First-principles data

Formula & Symmetry & Functional & Largest longitudinal e [C/m²] & Largest longitudinal d [pC/N] & Largest shear d [pC/N] & Size of hydrostatic d [pC/N] & Largest longitudinal g [mV m/N] & Largest thickness coupling k2 [%] \\
\hline
orthorhombic La$_3$VO$_6$ & Cmc2$_1$ & r2SCAN+U and HSE06 & 0.19 & 1.8 & 4.7 & 2.0 & 10.0 & 0.1 \\
hexagonal Er$_3$CuSiS$_7$ & P6$_3$ & r2SCAN & 1.77 & 46.4 & 50.2 & 12.9 & 194 & 21.3 \\
cubic Cu$_6$SnWSe$_8$ & F$\bar{4}$3m & r2SCAN & 0.03 & 0.6 & 1.0 & 0.0 & 6.0 & 0.0 \\
Ag6TaVSe8 & P-4m2 & r2SCAN+rVV10 and r2SCAN & 0.10 & 9.6 & 16.8 & 0.0 & 172 & 0.6 \\
orthorhombic ZnBeSe$_2$ & Pmn2$_1$ & r2SCAN & 0.14 & 1.4 & 2.7 & 0.1 & 18.1 & 0.2 \\
NiMnV4O12 & C2 & r2SCAN+U and HSE06 & 0.12 & 1.7 & 3.2 & 0.3 & 20.2 & 0.2 \\
Mg2ZnMoO6 & R3 & r2SCAN & 2.81 & 21.7 & 26.3 & 28.6 & 98.9 & 29.5 \\
orthorhombic RuSeS & Pmn2$_1$ & r2SCAN & 0.20 & 0.6 & 0.8 & 0.5 & 3.0 & 0.1 \\
SeS & C2 & r2SCAN+rVV10 and r2SCAN & 0.27 & 17.6 & 32.7 & 4.1 & 269 & 4.8 \\
orthorhombic La$_3$InO$_6$ & Cmc2$_1$ & r2SCAN & 0.37 & 4.1 & 9.8 & 0.5 & 26.4 & 0.5 \\
orthorhombic BiCd$_2$O$_2$(AsO$_4$) & Cmc2$_1$ & r2SCAN & 0.12 & 4.7 & 14.3 & 11.0 & 28.2 & 0.2 \\
Ag2ZnSnS4 & I-4 & r2SCAN & 0.35 & 7.7 & 16.2 & 0.0 & 86.4 & 1.5 \\